Calculated properties

r2SCAN+SOC run on hexagonal BaHf3N4 (P6_3/mmc), P_N (3-fold site), 1 in 24 finished: N(E) within ~0.4 eV of EF = 0.262 states/eV per atom